Sr$_{2}$IrGe(110) (Amm2), 9.5 Å thin film | r2SCAN+SOC | DOS within ~0.2 eV of E$_{F}$: 0.544 states/eV per atom
MgTiRh$_{4}$Zn$_{2}$ (P4/mmm) | vdW-DF2 | DOS within ~0.4 eV of E$_{F}$: 0.418 states/eV per atom
BaV$_{2}$F$_{6}$(10$\bar{1}$1) (P$\bar{3}$1m), 14.3 Å thin film | HSE06 hybrid DFT (remark: not the ground state) | calculated bandgap: 2.6 eV
InCrGaF$_{6}$ (C2), H$_{i}^{×}$, 27-atom cell, μ$_{i}$ = μ$_{i}$(pure element) | HSE06 hybrid DFT | E$_{f}$: 0.9 eV
TaRhSi (Pnma), Ag substituting for Rh, 25% Ag | SOGGA11 | DOS within ~0.4 eV of E$_{F}$: 0.457 states/eV per atom
Ba$_{3}$VO$_{6}$ (Cmc2$_{1}$), Cs$_{Ba}$ (7-fold site), 16.7% Cs doping | LDA+U | largest on-site spin moment: 0.898 Bohr magnetons
Mg$_{3}$LaAl$_{8}$ (P3), Mg$_{Al}^{×}$ (site 2 of 4), calculated in a cell of 36 atoms | r2SCAN meta-GGA | DOS within ~0.4 eV of E$_{F}$: 0.405 states/eV per atom
hcp Hf (P63/mmc), neutral Hf interstitial, 36-atom cell, from the pure elements | PET-OMAD-S (machine-learned potential) | E$_{f}$: 4.3 eV